{"compound": "intermetallic Mg2Pd2Zn15", "space_group": "R-3m", "method": "DFT-r2SCAN", "avg. Im ε_inter for λ from 800 to 2500 nm": 80}
{"compound": "niobium ruthenium tin boride Nb2Ru5SnB2", "space_group": "P4/mbm", "method": "DFT-r2SCAN", "avg. Im ε_inter for λ from 800 to 2500 nm": 18}
{"compound": "Sr2AgGe2Si", "space_group": "Fmmm", "method": "DFT-r2SCAN", "avg. Im ε_inter for λ from 800 to 2500 nm": 14}
{"compound": "calcium rhodium silicide CaRh3Si7", "space_group": "R-3c", "method": "DFT-r2SCAN", "avg. Im ε_inter for λ from 800 to 2500 nm": 17}
{"compound": "sodium tin telluride Na2Sn3Te6", "space_group": "C2/m", "method": "r2SCAN+rVV10", "avg. Im ε_inter for λ from 800 to 2500 nm": 1.7}
{"compound": "ordered Mg2PtIn0.5Al0.5", "space_group": "P-6m2", "method": "DFT-r2SCAN", "avg. Im ε_inter for λ from 800 to 2500 nm": 18}
{"compound": "Cu2SiTe4", "space_group": "I-42m", "method": "r2SCAN+rVV10", "avg. Im ε_inter for λ from 800 to 2500 nm": 18}
{"compound": "W2NiRh", "space_group": "Pmm2", "method": "DFT-r2SCAN", "avg. Im ε_inter for λ from 800 to 2500 nm": 47}
{"compound": "Ti2CuAu", "space_group": "P4mm", "method": "DFT-r2SCAN", "avg. Im ε_inter for λ from 800 to 2500 nm": 25}
{"compound": "lutetium nickel boride LuNiB4", "space_group": "Pbam", "method": "DFT-r2SCAN", "avg. Im ε_inter for λ from 800 to 2500 nm": 28}
{"compound": "hafnium tantalum boride HfTaB2", "space_group": "Amm2", "method": "DFT-r2SCAN", "avg. Im ε_inter for λ from 800 to 2500 nm": 13}
{"compound": "ordered Ta1.5Nb0.5Ru", "space_group": "Cmmm", "method": "DFT-r2SCAN", "avg. Im ε_inter for λ from 800 to 2500 nm": 46}